Calculated properties

Crystal & Symmetry & Case & Theory & Result \\
\hline
Hf2PtAu & P21/m & (010) surface, 8.7 Å film & DFT-PBEsol & surface energy 2.03 J/m² \\
Ba2NbN3 & C2/c & neutral N vacancy (site 2 of 4), 24-atom cell & DFT-r2SCAN & mean outward shift of the defect site's first shell of neighbours -0.057 Å; largest shift of a host atom 0.228 Å \\